Relaxed structures from a DFT study of interstitial H near the interface of amorphous SiO2 on monolayer MoS2

They can include metastable forms and reference structures, such as a clean host or a free molecule. Learned potentials proposed many of the starting structures, and made any amorphous part.

A periodic cell (H9Mo16O86S32Si41, net moment 1 μB), relaxed in r2SCAN+rVV10:
184
Lattice="12.6898 0 0 0 10.9897 0 0 0 22.2049" pbc="T T T"
S 0.86 0.066 1.472
S 4.032 0.066 1.462
S 7.209 0.067 1.463
S 10.382 0.06 1.467
S 2.447 2.815 1.464
S 5.628 2.808 1.462
S 8.802 2.81 1.47
S 11.969 2.812 1.47
S 0.864 5.562 1.472
S 4.035 5.55 1.462
S 7.218 5.551 1.476
S 10.394 5.555 1.488
S 2.452 8.307 1.497
S 5.629 8.305 1.469
S 8.802 8.313 1.475
S 11.955 8.299 1.484
Mo 0.865 1.895 3.021
Mo 4.037 1.898 3.011
Mo 7.21 1.894 3.019
Mo 10.383 1.892 3.024
Mo 2.45 4.641 3.023
Mo 5.622 4.635 3.016
Mo 8.803 4.633 3.031
Mo 11.978 4.64 3.029
Mo 0.856 7.385 3.034
Mo 4.04 7.379 3.019
Mo 7.22 7.387 3.02
Mo 10.377 7.392 3.034
Mo 2.449 10.149 3.028
Mo 5.62 10.148 3.014
Mo 8.788 10.136 3.021
Mo 11.966 10.136 3.024
S 0.862 0.068 4.582
S 4.037 0.079 4.567
S 7.203 0.067 4.574
S 10.373 0.052 4.559
S 2.455 2.809 4.572
S 5.622 2.809 4.571
S 8.798 2.801 4.581
S 11.974 2.811 4.568
S 0.871 5.555 4.586
S 4.041 5.552 4.572
S 7.209 5.553 4.572
S 10.39 5.556 4.581
S 2.455 8.308 4.575
S 5.627 8.304 4.554
S 8.788 8.307 4.582
S 11.965 8.309 4.588
H 4.977 8.966 6.595
H 11.002 6.402 6.753
O 10.912 1.382 7.184
H 11.013 0.431 7.276
O 4.655 9.472 7.356
O 10.948 3.924 7.707
O 10.966 6.574 7.71
H 10.284 8.313 7.727
O 9.765 9.131 7.816
O 0.591 2.612 7.879
Si 11.644 2.51 8.044
O 7.238 9.853 8.028
Si 5.682 10.062 8.433
Si 10.789 5.241 8.625
O 5.302 0.624 8.715
Si 8.453 9.062 8.747
O 3.1 2.11 8.847
O 8.032 7.536 9.115
Si 1.539 2.283 9.16
O 9.322 5.251 9.324
Si 4.559 1.798 9.503
O 5.503 3.103 9.475
O 6.589 5.404 9.534
O 11.417 2.246 9.661
O 0.94 0.89 9.803
O 11.953 5.207 9.769
Si 8.02 6.098 9.805
O 5.535 9.283 9.85
O 8.745 9.773 10.178
O 1.296 3.471 10.274
Si 5.522 4.475 10.311
O 4.02 5.06 10.33
O 11.209 10.733 10.441
Si 12.151 1.057 10.475
O 1.637 6.07 10.479
Si 0.574 4.864 10.629
O 3.731 7.594 10.727
Si 4.556 8.914 11.049
O 9.117 1.209 11.149
O 4.378 1.511 11.096
Si 3.132 6.166 11.08
Si 9.708 10.675 11.061
O 3.463 10.081 11.316
O 8.102 6.09 11.441
O 5.881 4.339 11.903
O 12.441 1.456 12.027
Si 3.744 0.459 12.135
O 10.53 5.984 12.114
O 9.129 3.648 12.21
O 0.179 4.924 12.252
O 6.97 2.1 12.417
Si 8.593 2.115 12.379
Si 9.096 5.261 12.375
O 5.481 8.722 12.377
O 0.689 10.033 12.557
O 9.764 10.091 12.586
O 2.362 1.077 12.694
O 3.083 5.957 12.706
Si 0.828 0.635 12.908
Si 11.926 6.063 12.861
O 12.497 7.546 12.935
Si 6.051 3.255 13.079
O 4.783 0.061 13.327
Si 5.802 9.803 13.543
O 7.321 10.325 13.521
Si 0.678 8.77 13.553
O 9.065 1.338 13.743
O 4.641 2.758 13.717
O 2.195 8.227 13.755
Si 8.866 10.702 13.801
O 8.829 5.565 13.944
Si 2.775 6.745 14.081
O 6.883 3.837 14.36
O 0.443 0.866 14.453
O 11.409 5.739 14.509
O 1.589 6.02 14.975
O 4.127 6.839 14.973
O 5.581 9.074 14.96
O 0.035 9.281 14.959
H 11.989 5.259 15.142
Si 9.768 5.998 15.142
Si 4.045 2.822 15.228
O 2.81 3.841 15.236
O 9.355 10.094 15.199
O 9.405 7.496 15.505
Si 0.235 10.758 15.624
O 3.518 1.386 15.734
Si 4.823 7.99 15.881
Si 6.746 3.634 15.965
Si 1.867 4.833 16.064
O 5.171 3.399 16.245
Si 9.265 8.925 16.298
O 9.897 4.976 16.361
O 11.687 0.278 16.48
O 7.57 2.33 16.479
O 0.471 4.056 16.474
O 1.568 10.736 16.526
O 3.676 8.77 16.712
O 7.356 4.907 16.782
Si 2.63 0.874 16.989
O 5.909 7.412 16.956
O 7.871 9.101 17.109
O 10.549 8.934 17.247
O 2.513 5.403 17.428
O 1.835 2.123 17.636
Si 8.787 4.909 17.581
O 9.561 1.119 17.671
Si 11.129 0.857 17.878
Si 8.309 2.092 17.919
Si 0.559 3.104 17.857
O 3.601 0.135 18.041
Si 6.665 8.432 17.999
Si 3.851 9.523 18.147
O 11.92 2.252 18.168
O 8.903 3.538 18.405
O 9.104 6.211 18.438
O 5.449 9.397 18.531
O 12.682 8.513 18.695
Si 11.172 9.097 18.739
H 6.652 0.877 18.896
Si 2.107 5.246 19.02
O 11.289 10.705 19.022
O 7.307 1.561 19.053
O 0.907 4.127 19.052
O 2.733 8.883 19.11
O 7.394 7.868 19.322
O 1.534 6.623 19.601
Si 1.32 8.225 19.613
Si 8.868 7.25 19.679
O 10.103 8.319 19.687
O 3.44 4.761 19.775
H 3.49 4.782 20.736
O 0.921 8.828 21.038
O 8.879 6.486 21.073
H 8.095 6.214 21.566
H 1.525 8.744 21.793

A periodic cell (H9Mo16O86S32Si41, charge -1), relaxed in r2SCAN+rVV10:
184
Lattice="12.6898 0 0 0 10.9897 0 0 0 22.2049" pbc="T T T"
S 2.49 2.732 1.518
S 5.664 2.728 1.521
S 8.836 2.72 1.515
S 12.01 2.725 1.511
S 0.909 5.479 1.519
S 4.077 5.472 1.529
S 7.243 5.465 1.528
S 10.424 5.472 1.515
S 5.662 8.219 1.527
S 8.837 8.226 1.52
S 12.002 8.214 1.526
S 0.905 10.967 1.523
S 4.073 10.968 1.522
S 7.244 10.967 1.52
S 10.421 10.96 1.513
S 2.503 8.217 1.555
Mo 0.906 1.811 3.074
Mo 4.076 1.813 3.073
Mo 7.251 1.809 3.076
Mo 10.423 1.805 3.07
Mo 2.49 4.558 3.083
Mo 5.66 4.553 3.085
Mo 8.84 4.55 3.073
Mo 12.009 4.56 3.068
Mo 0.9 7.302 3.086
Mo 4.085 7.297 3.092
Mo 7.256 7.303 3.074
Mo 10.417 7.302 3.077
Mo 8.832 10.048 3.074
Mo 12.007 10.049 3.076
Mo 2.491 10.061 3.089
Mo 5.66 10.056 3.082
S 2.489 2.724 4.635
S 5.664 2.72 4.637
S 8.842 2.72 4.633
S 12.009 2.733 4.612
S 0.896 5.469 4.64
S 4.077 5.466 4.646
S 7.256 5.469 4.633
S 10.42 5.467 4.626
S 2.49 8.223 4.644
S 5.676 8.217 4.632
S 8.833 8.217 4.635
S 12 8.219 4.639
S 0.897 10.975 4.64
S 4.076 10.984 4.634
S 7.249 10.97 4.636
S 10.413 10.96 4.617
H 4.776 8.696 6.985
O 11.068 1.399 7.14
H 11.873 6.793 7.309
O 4.574 9.541 7.395
H 10.765 0.572 7.529
O 10.972 3.998 7.645
H 10.204 8.376 7.699
O 9.67 9.187 7.748
O 11.03 6.684 7.763
O 0.606 2.732 7.906
O 7.163 9.877 7.997
Si 11.664 2.592 8.05
Si 5.63 10.11 8.483
Si 10.839 5.297 8.618
O 5.251 0.672 8.704
Si 8.388 9.103 8.735
O 3.069 2.138 8.85
O 7.998 7.573 9.081
Si 1.518 2.34 9.206
O 9.342 5.338 9.206
O 5.485 3.142 9.429
Si 4.529 1.855 9.521
O 6.642 5.393 9.461
O 11.36 2.296 9.633
O 12.008 5.167 9.718
O 0.868 0.935 9.766
Si 8.041 6.128 9.779
O 5.541 9.339 9.895
O 8.688 9.835 10.138
O 4.07 5.192 10.152
O 1.302 3.487 10.343
Si 5.531 4.527 10.26
O 1.657 6.085 10.368
O 11.117 10.807 10.407
Si 12.092 1.107 10.473
O 3.677 7.7 10.636
Si 0.592 4.908 10.679
Si 3.148 6.229 10.974
O 9.001 1.251 11.148
O 4.359 1.6 11.109
Si 4.501 8.989 11.072
Si 9.626 10.736 11.063
O 3.446 10.196 11.277
O 8.129 6.103 11.393
O 5.828 4.397 11.851
O 12.386 1.498 12.012
O 10.573 5.961 11.979
Si 3.699 0.554 12.151
O 9.09 3.674 12.173
O 0.2 5.022 12.255
Si 8.515 2.172 12.402
Si 9.147 5.298 12.357
O 5.395 8.787 12.409
O 6.894 2.185 12.467
O 0.7 10.094 12.491
O 3.169 5.954 12.564
O 9.681 10.123 12.565
O 2.305 1.171 12.666
O 12.519 7.636 12.727
Si 0.782 0.677 12.901
Si 11.902 6.153 12.898
Si 5.971 3.369 13.099
O 4.723 0.143 13.341
Si 0.744 8.769 13.432
O 2.288 8.253 13.516
O 7.255 10.364 13.532
Si 5.725 9.871 13.579
O 9.009 1.362 13.739
O 4.559 2.92 13.745
Si 8.807 10.727 13.808
O 8.862 5.614 13.9
Si 2.793 6.738 13.945
O 6.829 3.981 14.342
O 0.369 0.861 14.435
O 11.394 6.002 14.426
O 1.558 6.157 14.772
O 4.182 6.856 14.795
O 0.167 9.254 14.884
O 5.485 9.169 14.999
Si 9.902 6.042 15.061
O 2.707 4.143 15.185
O 9.319 10.09 15.184
Si 3.895 3.119 15.252
O 9.307 7.472 15.528
Si 0.329 10.713 15.59
O 3.445 1.658 15.804
Si 4.795 7.941 15.806
Si 6.69 3.748 15.947
Si 1.492 5.036 16.082
O 5.114 3.609 16.245
O 9.912 4.977 16.273
Si 9.213 8.898 16.271
O 7.493 2.387 16.39
O 0.667 3.561 16.445
O 1.719 10.749 16.395
O 11.829 0.124 16.569
H 0.322 5.825 16.617
O 3.624 8.586 16.716
O 7.371 4.946 16.816
O 5.931 7.359 16.826
Si 2.704 0.892 17.007
O 7.824 9.124 17.1
O 10.475 8.9 17.257
O 9.631 1.158 17.423
O 2.535 5.373 17.379
Si 8.86 4.886 17.497
Si 8.351 2.076 17.745
O 3.781 0.045 17.875
Si 11.152 0.824 17.853
Si 0.669 2.938 17.918
Si 6.645 8.341 17.921
O 1.906 1.861 18.017
Si 3.841 9.432 18.082
O 11.983 2.135 18.289
O 8.934 3.492 18.309
O 9.22 6.095 18.483
O 5.41 9.215 18.542
H 6.692 0.835 18.618
Si 11.086 9.098 18.737
O 12.616 8.579 18.753
O 7.406 1.421 18.884
Si 2.087 5.258 18.924
O 0.95 4.079 19.045
O 11.096 10.698 19.048
O 2.666 8.952 19.084
O 7.39 7.712 19.214
H 3.959 4.24 19.523
O 1.49 6.627 19.548
Si 8.875 7.178 19.629
Si 1.285 8.219 19.572
O 10.061 8.288 19.72
O 3.377 4.921 19.869
O 8.803 6.521 21.105
O 0.971 8.762 21.07
H 8.046 5.965 21.308
H 1.703 8.718 21.695

A periodic cell (H9Mo16O86S32Si41, charge -1), relaxed in r2SCAN+rVV10:
184
Lattice="12.6898 0 0 0 10.9897 0 0 0 22.2049" pbc="T T T"
S 0.88 0.022 1.579
S 4.046 0.025 1.582
S 7.215 0.023 1.572
S 10.396 0.017 1.564
S 2.465 2.778 1.576
S 5.635 2.772 1.575
S 8.808 2.766 1.564
S 11.985 2.772 1.563
S 0.884 5.527 1.574
S 4.048 5.521 1.584
S 7.215 5.511 1.574
S 10.398 5.519 1.564
S 2.476 8.269 1.614
S 5.632 8.268 1.578
S 8.809 8.272 1.567
S 11.976 8.262 1.58
Mo 0.879 1.858 3.128
Mo 4.051 1.859 3.132
Mo 7.224 1.855 3.128
Mo 10.396 1.852 3.12
Mo 2.463 4.605 3.139
Mo 5.635 4.599 3.136
Mo 8.813 4.597 3.12
Mo 11.982 4.608 3.119
Mo 0.873 7.35 3.142
Mo 4.06 7.346 3.147
Mo 10.389 7.348 3.126
Mo 7.227 7.35 3.12
Mo 2.464 10.109 3.149
Mo 5.634 10.101 3.138
Mo 8.804 10.094 3.123
Mo 11.979 10.097 3.13
S 0.868 0.033 4.697
S 4.053 0.038 4.696
S 7.226 0.026 4.688
S 10.383 0.016 4.667
S 2.462 2.771 4.692
S 5.64 2.768 4.691
S 8.816 2.768 4.682
S 11.98 2.782 4.661
S 0.868 5.516 4.694
S 4.053 5.513 4.7
S 7.231 5.517 4.681
S 10.39 5.515 4.674
S 2.464 8.268 4.701
S 5.654 8.263 4.688
S 8.803 8.262 4.68
S 11.97 8.266 4.692
O 11.023 1.473 7.151
H 11.846 6.92 7.413
H 4.511 8.508 7.386
O 4.494 9.464 7.48
H 10.705 0.659 7.555
O 10.925 4.073 7.669
H 10.12 8.361 7.659
O 9.584 9.174 7.691
O 10.964 6.755 7.762
O 0.566 2.806 7.892
O 7.102 9.905 7.989
Si 11.625 2.669 8.056
Si 5.574 10.118 8.502
O 5.176 0.688 8.613
Si 10.797 5.375 8.639
Si 8.328 9.118 8.71
O 3.036 2.208 8.825
O 7.907 7.601 9.085
Si 1.488 2.421 9.189
O 9.293 5.397 9.225
O 5.463 3.138 9.439
Si 4.489 1.861 9.481
O 6.559 5.411 9.469
O 11.329 2.363 9.636
O 12.02 5.296 9.687
O 0.848 1.012 9.751
Si 7.958 6.155 9.783
O 5.553 9.416 9.949
O 8.698 9.853 10.095
O 1.265 3.568 10.319
Si 5.491 4.508 10.301
O 4.001 5.091 10.346
O 11.13 10.849 10.386
Si 12.074 1.174 10.464
O 1.682 6.157 10.492
O 3.835 7.599 10.649
Si 0.581 4.998 10.681
Si 9.638 10.738 11.029
O 9.037 1.261 11.117
O 4.332 1.521 11.051
Si 4.539 8.94 11.112
Si 3.164 6.224 11.179
O 3.422 10.099 11.313
O 8.026 6.12 11.399
O 5.91 4.341 11.866
O 10.46 5.932 11.939
O 12.379 1.593 11.998
Si 3.693 0.488 12.118
O 9.02 3.678 12.181
O 0.1 5.062 12.232
O 0.567 10.167 12.348
O 6.917 2.087 12.442
Si 8.535 2.146 12.38
Si 9.04 5.302 12.352
O 5.45 8.766 12.443
O 9.663 10.11 12.527
O 2.31 1.135 12.639
O 12.261 7.71 12.584
Si 0.762 0.71 12.842
O 3.192 6.027 12.759
Si 11.784 6.191 12.833
Si 6.038 3.291 13.077
O 2.072 8.16 13.139
Si 0.603 8.79 13.211
O 4.74 0.12 13.303
Si 5.734 9.857 13.612
O 7.269 10.351 13.613
O 9.049 1.348 13.717
O 4.639 2.792 13.713
Si 8.831 10.715 13.799
O 8.784 5.641 13.9
Si 2.654 6.917 14.17
O 6.883 3.874 14.346
O 0.403 0.862 14.4
O 11.325 6.076 14.389
O 1.476 5.742 14.601
O 0.084 9.246 14.71
O 4.25 6.804 14.849
Si 9.84 6.081 15.038
O 5.436 9.194 15.042
Si 4.071 2.799 15.236
O 9.401 10.095 15.164
O 2.739 3.64 15.272
H 2.229 7.751 15.337
Si 0.356 10.641 15.482
O 9.238 7.49 15.553
O 3.737 1.308 15.759
Si 1.677 4.723 15.804
Si 4.83 7.91 15.849
Si 6.763 3.644 15.945
O 5.184 3.443 16.248
O 1.779 10.584 16.242
O 9.905 5.013 16.252
Si 9.251 8.931 16.273
O 7.584 2.299 16.383
O 0.425 3.821 16.379
O 11.922 0.074 16.533
O 7.379 4.854 16.841
Si 2.74 0.72 16.885
O 6.037 7.41 16.861
O 3.731 8.529 16.872
O 2.289 5.471 17.127
O 7.892 9.228 17.134
O 10.544 8.871 17.23
O 9.686 1.054 17.415
Si 8.884 4.851 17.494
O 1.859 1.895 17.557
Si 8.439 2.016 17.743
Si 0.633 2.948 17.747
Si 11.221 0.757 17.805
Si 6.722 8.412 17.945
O 3.628 10.976 18.017
O 11.998 2.127 18.186
Si 3.902 9.389 18.211
O 9.043 3.437 18.262
O 9.217 6.037 18.516
O 5.503 9.296 18.609
H 6.906 0.691 18.724
Si 2.125 5.227 18.721
O 0.032 8.515 18.708
Si 11.189 9.046 18.702
H 4.193 4.426 18.836
O 7.498 1.423 18.918
O 1.072 3.987 18.918
O 11.228 10.65 19.017
O 7.486 7.772 19.224
O 2.773 8.838 19.242
O 3.573 4.911 19.387
O 1.54 6.519 19.477
Si 8.941 7.17 19.635
Si 1.347 8.117 19.591
O 10.177 8.23 19.689
O 8.866 6.551 21.125
O 0.932 8.559 21.092
H 8.089 6.039 21.365
H 1.629 8.539 21.759

A periodic cell (H9Mo16O86S32Si41, charge -1), relaxed in r2SCAN+rVV10:
184
Lattice="12.6898 0 0 0 10.9897 0 0 0 22.2049" pbc="T T T"
S 10.387 0.026 1.55
S 11.975 2.779 1.546
S 10.39 5.527 1.549
S 0.869 0.03 1.557
S 4.039 0.033 1.556
S 7.211 0.031 1.554
S 2.455 2.784 1.553
S 5.629 2.779 1.554
S 8.803 2.773 1.55
S 0.873 5.533 1.553
S 4.041 5.525 1.558
S 7.21 5.516 1.557
S 2.462 8.276 1.582
S 5.628 8.275 1.553
S 8.805 8.281 1.551
S 11.965 8.271 1.563
Mo 0.871 1.865 3.108
Mo 4.042 1.866 3.108
Mo 7.217 1.862 3.11
Mo 10.389 1.86 3.107
Mo 2.456 4.612 3.115
Mo 5.626 4.607 3.114
Mo 8.806 4.604 3.105
Mo 11.974 4.615 3.103
Mo 0.865 7.357 3.118
Mo 4.049 7.352 3.117
Mo 7.221 7.356 3.099
Mo 10.382 7.356 3.112
Mo 2.456 10.115 3.121
Mo 5.626 10.108 3.113
Mo 8.797 10.102 3.109
Mo 11.971 10.104 3.113
S 11.976 2.79 4.647
S 0.864 0.039 4.675
S 4.043 0.044 4.67
S 7.214 0.033 4.67
S 10.377 0.025 4.656
S 2.455 2.779 4.669
S 5.63 2.776 4.67
S 8.807 2.775 4.668
S 0.864 5.524 4.673
S 4.043 5.523 4.675
S 7.221 5.525 4.662
S 10.384 5.521 4.662
S 2.458 8.276 4.674
S 5.644 8.267 4.657
S 8.794 8.269 4.665
S 11.966 8.274 4.674
O 11.156 1.44 7.175
H 4.762 8.54 7.16
O 4.604 9.456 7.402
H 10.805 0.638 7.578
H 11.99 6.962 7.63
O 10.962 4.037 7.689
H 10.186 8.364 7.695
O 9.645 9.173 7.722
O 11.067 6.734 7.78
O 0.625 2.854 7.97
O 7.178 9.947 8.024
Si 11.69 2.654 8.104
Si 5.626 10.115 8.477
O 5.164 0.666 8.604
Si 10.835 5.353 8.643
Si 8.386 9.121 8.74
O 3.074 2.273 8.895
O 7.926 7.603 9.061
O 9.309 5.39 9.154
Si 1.525 2.457 9.279
O 5.547 3.098 9.436
O 6.598 5.406 9.44
Si 4.529 1.853 9.49
O 11.384 2.319 9.677
O 12.002 5.244 9.741
Si 8.002 6.152 9.75
O 0.918 1.012 9.785
O 5.561 9.373 9.905
O 8.749 9.814 10.149
O 4.043 5.07 10.212
Si 5.543 4.489 10.258
O 1.257 3.568 10.443
O 1.687 6.13 10.397
O 11.184 10.8 10.377
Si 12.135 1.118 10.492
O 3.832 7.582 10.673
Si 0.554 5.017 10.758
Si 3.172 6.165 11.023
O 9.104 1.244 11.126
O 4.394 1.5 11.057
Si 4.559 8.932 11.084
Si 9.708 10.714 11.057
O 3.452 10.091 11.291
O 8.093 6.103 11.353
O 5.866 4.356 11.851
O 12.421 1.448 12.044
O 10.541 5.968 12.012
Si 3.714 0.479 12.108
O 9.089 3.695 12.168
O 12.115 7.977 12.227
O 0.166 5.243 12.306
Si 9.125 5.331 12.339
O 6.964 2.126 12.385
Si 8.591 2.171 12.357
O 5.471 8.746 12.414
O 0.793 10.039 12.512
O 2.35 1.148 12.632
O 3.16 5.88 12.626
O 9.741 10.135 12.575
Si 0.841 0.599 12.89
Si 11.869 6.477 12.909
Si 6.042 3.279 13.041
O 4.759 0.099 13.291
Si 0.547 8.581 13.307
O 2.185 8.162 13.484
O 7.3 10.383 13.494
Si 5.785 9.863 13.552
O 9.057 1.384 13.72
O 4.64 2.74 13.66
Si 8.846 10.752 13.79
O 8.682 5.672 13.851
H 0.365 7.024 13.876
Si 2.806 6.743 13.966
O 6.836 3.865 14.338
O 0.471 0.829 14.442
O 11.142 6.363 14.412
O 4.226 6.92 14.771
O 12.674 9.196 14.767
O 1.813 5.99 15.021
Si 9.674 6.189 15.011
O 5.548 9.21 15.003
Si 4.04 2.713 15.171
O 2.774 3.673 15.208
O 9.286 10.142 15.206
Si 0.262 10.601 15.492
O 8.954 7.535 15.574
O 3.571 1.246 15.659
Si 4.845 7.991 15.796
Si 6.721 3.589 15.929
Si 1.896 4.74 16.02
O 5.157 3.277 16.217
O 9.781 5.096 16.212
Si 9.101 8.966 16.292
O 7.598 2.282 16.359
O 1.619 10.548 16.383
O 11.767 0.095 16.456
O 0.528 3.963 16.492
O 3.65 8.604 16.706
O 7.267 4.82 16.843
Si 2.638 0.71 16.868
O 5.96 7.424 16.855
O 10.415 8.855 17.218
O 7.771 9.293 17.198
O 2.598 5.224 17.416
O 9.613 1.039 17.523
Si 8.789 4.887 17.462
O 1.849 1.936 17.559
Si 11.171 0.748 17.787
Si 8.396 2.053 17.762
Si 0.615 2.966 17.794
Si 6.622 8.422 17.97
O 3.576 10.985 17.977
O 11.966 2.126 18.126
Si 3.785 9.386 18.118
O 9.018 3.481 18.232
O 9.089 6.074 18.495
O 5.353 9.247 18.596
O 12.596 8.405 18.67
Si 11.094 9.021 18.674
H 6.836 0.783 18.755
O 7.394 1.545 18.931
Si 2.126 5.11 18.974
O 11.243 10.621 18.98
O 1.016 3.911 19.055
O 2.639 8.79 19.088
O 7.369 7.784 19.256
O 1.47 6.479 19.494
Si 1.242 8.075 19.54
Si 8.837 7.185 19.636
H 3.969 4.087 19.701
O 10.063 8.258 19.686
O 3.4 4.823 19.936
O 0.876 8.588 21.03
O 8.791 6.551 21.12
H 8.029 6.02 21.368
H 1.575 8.561 21.694

A periodic cell (H9Mo16O86S32Si41, net moment 1 μB), relaxed in r2SCAN+rVV10:
184
Lattice="12.6898 0 0 0 10.9897 0 0 0 22.2049" pbc="T T T"
S 3.967 0.13 1.437
S 7.146 0.132 1.438
S 2.383 2.878 1.44
S 5.565 2.871 1.436
S 11.908 2.878 1.449
S 3.971 5.614 1.434
S 5.566 8.37 1.443
S 0.793 0.129 1.452
S 10.322 0.126 1.452
S 8.741 2.877 1.45
S 0.801 5.628 1.452
S 7.162 5.617 1.453
S 10.338 5.62 1.477
S 2.385 8.373 1.473
S 8.743 8.373 1.45
S 11.89 8.367 1.473
Mo 0.804 1.958 3
Mo 3.974 1.962 2.987
Mo 7.147 1.958 2.996
Mo 10.322 1.96 3.003
Mo 2.389 4.706 2.998
Mo 5.559 4.7 2.988
Mo 8.743 4.699 3.013
Mo 11.918 4.706 3.011
Mo 3.977 7.443 2.992
Mo 0.794 7.451 3.016
Mo 7.156 7.453 2.995
Mo 10.315 7.456 3.02
Mo 2.385 10.215 3.004
Mo 5.556 10.212 2.99
Mo 8.722 10.2 2.996
Mo 11.905 10.203 3.014
S 3.974 0.143 4.545
S 10.3 0.121 4.542
S 2.394 2.874 4.549
S 5.559 2.875 4.545
S 11.916 2.877 4.547
S 3.98 5.617 4.545
S 7.144 5.619 4.548
S 5.563 8.367 4.528
S 0.805 0.134 4.563
S 7.138 0.13 4.55
S 8.733 2.866 4.56
S 0.813 5.619 4.567
S 10.33 5.619 4.567
S 2.396 8.373 4.553
S 8.722 8.373 4.56
S 11.904 8.373 4.575
H 4.965 8.988 6.621
H 11.039 6.369 6.795
H 10.546 0.814 7.042
O 11.414 1.214 7.144
O 4.657 9.546 7.349
O 10.944 3.855 7.699
O 11.011 6.515 7.754
H 10.32 8.332 7.761
O 9.731 9.103 7.79
Si 11.747 2.495 8.044
O 0.68 2.716 7.964
O 7.236 9.813 8.067
Si 5.684 10.05 8.471
Si 10.808 5.168 8.645
O 5.34 0.61 8.796
Si 8.463 9.024 8.774
O 3.138 2.105 8.927
O 8.073 7.502 9.162
Si 1.581 2.298 9.25
O 9.328 5.189 9.314
O 5.539 3.097 9.503
O 6.61 5.396 9.529
Si 4.599 1.795 9.569
O 11.408 2.18 9.63
O 0.961 0.881 9.821
O 11.965 5.085 9.78
Si 8.053 6.052 9.83
O 5.502 9.226 9.857
O 8.769 9.755 10.193
Si 5.54 4.484 10.316
O 4.049 5.093 10.292
O 1.32 3.428 10.409
Si 12.161 1.021 10.47
O 1.626 6.024 10.454
O 11.238 10.682 10.485
Si 0.565 4.83 10.707
O 3.639 7.619 10.742
Si 3.112 6.15 11.057
Si 4.506 8.909 11.06
Si 9.736 10.636 11.092
O 9.157 1.173 11.197
O 4.428 1.53 11.168
O 3.462 10.123 11.317
O 8.119 6.012 11.459
O 5.875 4.343 11.91
O 12.434 1.448 12.026
O 10.568 5.966 12.041
Si 3.749 0.477 12.175
O 9.195 3.613 12.258
O 0.185 4.954 12.307
O 7.01 2.108 12.428
Si 8.634 2.099 12.416
Si 9.166 5.242 12.398
O 5.42 8.699 12.395
O 9.761 10.035 12.618
O 0.744 10.059 12.568
O 2.371 1.115 12.731
O 3.096 5.903 12.677
O 12.544 7.58 12.808
Si 0.835 0.66 12.911
Si 11.906 6.097 12.929
Si 6.088 3.266 13.082
O 4.752 0.035 13.381
Si 0.73 8.739 13.489
O 7.29 10.289 13.49
Si 5.769 9.77 13.557
O 4.692 2.76 13.743
O 2.246 8.196 13.708
O 9.056 1.279 13.785
Si 8.828 10.651 13.796
O 8.894 5.566 13.958
Si 2.793 6.7 14.045
O 6.928 3.852 14.357
O 0.423 0.874 14.468
O 11.447 5.947 14.488
O 4.164 6.796 14.917
O 0.133 9.248 14.941
O 1.627 6.009 14.968
O 5.605 9.04 14.986
Si 9.949 5.941 15.107
O 9.252 9.99 15.214
Si 4.105 2.855 15.252
O 2.847 3.834 15.263
Si 0.377 10.714 15.588
O 9.378 7.367 15.662
O 3.652 1.399 15.781
Si 4.829 7.923 15.859
Si 6.795 3.664 15.96
Si 1.858 4.823 16.054
O 5.221 3.468 16.262
O 9.978 4.883 16.325
Si 9.104 8.804 16.278
O 7.579 2.329 16.48
O 0.57 3.934 16.533
O 1.698 10.747 16.482
O 11.799 0.027 16.57
O 3.677 8.679 16.712
H 11.08 9.766 16.715
O 7.425 4.907 16.797
O 5.902 7.316 16.93
Si 2.774 0.848 17.013
O 7.839 9.001 17.235
O 10.519 9.047 17.208
O 2.494 5.435 17.423
O 9.708 1.162 17.479
Si 8.888 4.862 17.528
O 1.995 2.054 17.741
Si 8.413 2.052 17.847
Si 11.213 0.841 17.89
Si 0.719 3.042 17.901
O 3.702 0.037 18.045
Si 6.6 8.271 18.056
O 12.093 2.14 18.189
Si 3.835 9.415 18.154
O 8.953 3.496 18.387
O 9.223 6.145 18.425
O 5.381 9.175 18.639
O 12.588 8.502 18.696
Si 11.107 9.097 18.84
O 7.604 1.204 18.946
Si 2.127 5.269 19.013
O 1.026 4.057 19.113
O 2.635 8.856 19.073
O 11.199 10.702 19.069
O 7.33 7.627 19.34
H 6.817 1.538 19.38
O 1.426 6.598 19.591
Si 1.248 8.196 19.606
O 9.973 8.308 19.635
Si 8.838 7.109 19.669
O 3.505 4.938 19.777
H 3.54 4.983 20.739
O 8.923 6.33 21.046
O 0.829 8.825 21.013
H 8.188 6.217 21.666
H 1.415 8.753 21.786
